Simulation summary

PtSmF₇ in P2₁/c by r²SCAN => formation energy -2.85 eV per atom
Co₂Ti₃Zr₂ in C2/m by r²SCAN => unscreened plasma energy of free electrons 2.96 eV, least unscreened plasma energy over polarisations 2.49 eV, lowest plasmon 16.16 eV, plasmonic quality −ε1/ε2 at 633 nm 0.02, sunlight absorbed by an opaque piece 40 %, daylight through a 10 nm film 18 %